At the r2SCAN+rVV10 level, Ti(NMe2)4 adsorbed on bare cubic TaN(100), distorted (molecular adsorption, coverage 0.65 nm⁻²) (remark: this method missed its lab check; partly dissociated, with a bond stretched by over 18%; the thin slab distorts; the surface is metastable, as it has a lower form) shows an E_ad (negative values indicate attraction to the surface) of -4.08 eV. According to rev-vdW-DF2 on r2SCAN+rVV10 geometries, one Ni adatom on free-standing monolayer 1H-MoS2 with two S vacancies, one per face at the closest possible separation, under 4% biaxial tensile strain (remark: the same calculation in r2SCAN+rVV10 missed its lab check) has an E_ads at the most favorable site, referenced to the isolated atom, positive for binding of 4.50 eV, an energy at the penetration transition state, referenced to the free atom of -3.95 eV, an energy at the global minimum site vs. adatom on the pristine sheet of -0.92 eV and an energy of the penetration transition state referenced to the adatom on the pristine sheet of -0.37 eV. According to r²SCAN, an O atom (bonded to 3 In and 1 Ga; 3.58 Å from the defect) at an O vacancy (charge 0; the missing O was bonded to 3 In; nearest metals In at 1.9 Å, In at 1.9 Å, In at 2.0 Å, Ga at 3.5 Å and In at 3.8 Å) in non-crystalline In–Ga–Zn oxide with [In]:[Ga]:[Zn] = 3:1:1 (remark: not checked against measurements; a learned potential made the glass; with the core hole its sign may differ) has an O 1s BE shift (initial state only) vs. mean O BE of the defect-free film of 0.27 eV and an initial-state O 1s core-level shift (CLS) from the same atom's binding energy in the pristine structure of -0.04 eV. According to LAK on r2SCAN geometries, an O atom (bonded to 4 Zn; 2.93 Å from the defect) at an O vacancy holding one H (charge -1; as H on metal; the missing O was bonded to 1 In and 2 Zn; nearest metals Zn at 1.9 Å, Zn at 1.9 Å, In at 2.5 Å, Zn at 3.0 Å and Ga at 3.1 Å) in amorphous In-Ga-Zn oxide (In:Ga:Zn = 1:1:4) (remark: such values missed their lab check; a learned potential made the glass; metals trap two of the electrons, and in HSE06 such forms are almost never as stable as charge +1; includes a lasting rearrangement of the glass) has a ¹⁷O C_Q of -1.68 MHz. At the rev-vdW-DF2//r2SCAN+rVV10 level, the reaction [C4H9O3P]H* + HfCl4 → [C4H9O3P]HfCl3* + HCl at a full inhibitor layer of butylphosphonic acid (bound by BuPO3H2 + OH* → PC4H10O3* + H2O; 5.4 per nm²) on amorphous Al2O3 with 7.2 OH/nm² (supercell area of 1.11 nm²) (remark: not checked against measurements; from a constrained structure, not a true saddle; one patch of a glass that a learned potential made; the reference layer relaxed to a lower form; the slab has a lower form; the top may be a constrained point on the way into the layer) shows a TS energy relative to separated reactants of 0.43 eV. At the ωB97M(2)//PBE0-D3(BJ) level, the gas-phase reaction La(NHtBu)3 → La(NH2)(NHtBu)2 + Me2C=CH2 (remark: not checked against measurements) shows an enthalpy of reaction at 298 K of 70.7 kJ/mol. At the r2SCAN+rVV10//rev-vdW-DF2 level, the reaction cyclo[CH2CH2CH2CHCH]* → cyclo[CH2CH2CHCHCH]* + H* on Si-terminated Mo5Si3(110) (remark: the same calculation in rev-vdW-DF2 missed its lab check) shows a forward activation barrier from the adsorbed reactant of 0.95 eV and a saddle-point energy with respect to the gaseous reactant of -0.75 eV. At the PBEsol (partly with r2SCAN force constants) + T-matrix and Boltzmann transport level, a Nb substitutional on Ge in zinc-blende GeSi (ordered structure, charge state +1, off-center Nb, free-carrier scattering neglected, defect concentration 1 × 10²⁰ cm⁻³) (remark: the same calculation in r2SCAN missed its lab check on dopants that give free carriers; from a small supercell, whose images affect the defect strongly; the real, disordered material conducts heat much less well) shows a phonon thermal conductivity at 300 K with the defect's mass mismatch but unchanged force constants of 97.8 W/(m K) and a LTC at 300 K with the defect modelled solely by changes in interatomic force constants of 43.0 W/(m K). According to PBEsol on r2SCAN+rVV10 geometries, a polar o-phase (Pca21) Hf0.5Zr0.5O2 (100) film with 6 layers of metal ions and vacuum on both sides (polar axis c, Hf and Zr in alternate planes, 1×2 cell, bare, doped with 1 Ge for Hf per 51 Å² cell, dopants in the middle layers) (remark: not checked against measurements; includes the doped film's leaving its phase; its sign can depend on which middle layer the dopants took) has a vacuum-level step of the doped film minus that of the undoped film (each as the originally higher-level face minus the other) of -0.12 eV. According to r2SCAN ΔSCF on r2SCAN+rVV10 geometries, a C atom (in C8H24N4Ta; bonded to 3 H and N; one of 8 alike) of reacted Ta(NMe2)5 (split into C8H24N4Ta (on O) and C2H6N (on Si)) on surface of dried amorphous SiO2, with exposed Si atoms under strain and 1.4 free OH per square nanometre (surface concentration Γ = 0.69 nm⁻²) (remark: not checked against measurements; one small patch, and a learned potential made the glass; the surface is metastable, as it has a lower form; other products may be lower) has a core-level C 1s binding-energy shift (relative to C bonded to 3 H and N in gaseous Ta(NMe2)5) of 0.23 eV, an initial-state part of the C 1s shift (relative to C bonded to 3 H and N in gaseous Ta(NMe2)5) of 0.88 eV and a final-state (screening) part of the C 1s shift (relative to C bonded to 3 H and N in gaseous Ta(NMe2)5) of -0.65 eV. According to r2SCAN-D4/SMD//B3LYP-D4, Ge-Si bond breaking by F⁻(aq) in SiGe modeled as a GeH(GeH3)2-SiH3 cluster (adduct-free direct pathway, 1 M etchant, 3 added explicit waters) (remark: this method missed its lab check; ωB97M-V's barriers for Ge and SiGe are far above those from measured etch rates) has a maximum Gibbs energy rise from the reactants or any minimum to a later transition state at 25 °C of 180.3 kJ/mol and a log10 of the pseudo-first-order Eyring rate constant per bond in s⁻¹ at 25 °C and 1 mol/L etchant of -18.8. According to B3LYP-D4/C-PCM, the first transition state in the aqueous cleavage of the Si-C bond of SiF3-CH3 (a cluster model of a low-k organosilicate) by OH⁻ (1 further explicit water, etchant at 1 mol/L, associative path; at this point: Si-O forms and H transfer) has a silicon–carbon separation along the bond to the leaving group of 1.818 Å, a modulus of the imaginary frequency ω_i of 51 cm-1, a bond-forming Si–O distance of 3.031 Å and an angle between the incoming and leaving groups at the reaction center of 80 °.